compound; symmetry; case; functional; remark; theoretical smallest direct gap [eV]; experimental value
YSc2InN4; P4mm; +1.5% biaxial strain in the (001) plane; GW (G₀W₀@r2SCAN); -; 1.431; -
InLiS₂; P3m1; -; AM05; -; 2.398; InLiS2 (Pna21): band gap 3.59 eV (298 K)
BaCaAuBi; F-43m; -; HSE06; -; 1.006; -
CLiLu; F4̄3m; at the lattice parameters of LiScC; HSE06; -; 1.411; -
ordered ZnS₀.₅Se₀.₅; P3m1; [0001] axis strained uniaxially by +1.5%; HLE17; -; 2.442; -
wurtzite AlAs; P63mc; at 4 GPa; HSE06; -; 2.719; AlAs (zincblende, F-43m) at ambient pressure: smallest direct gap 3.03 eV (300 K, excitonic gap, photoluminescence)
AuCl₂Cs₃; I4/mmm; -; WC; -; 2.730; -
alpha-SSn; -; under biaxial strain of +1.5% in the (001) plane; GW (G₀W₀@r2SCAN); -; 1.893; unstrained SSn (orthorhombic, Pnma): smallest direct gap 1.3 eV (approximate)
CdPb₂S₅Sn₂; R3̄m; +1.5% (0001) biaxial strain, out-of-plane dimension fixed; TASK; -; 1.173; -
K₂O₈PbSe₂; R3̄m; -; PBEsol; -; 3.903; -
Al₅In₂P₇; I4̄m2; at the lattice parameters of In₂Al₅As₇; HISS+SOC; -; 2.532; -
layered perovskite Nb₂O₇Sr₂; Cmc2₁; -; r2SCAN; -; 3.396; band gap 3.9 eV (layered perovskite)
Br₂CaCd; R3̄m; -; evGW0@r2SCAN; -; 4.883; -
WC-type SZr; P6̄m2; under biaxial strain of -2% in the (101̄0) plane; HISS; doubtful; 0.541; -
hexagonal GeSb4Te7; P-3m1; +2.4% uniaxial strain along [1-100], other dimensions held; HISS; -; 0.582; -
Ca₂O₆ScTa; R3̄; -; MS0; -; 4.224; -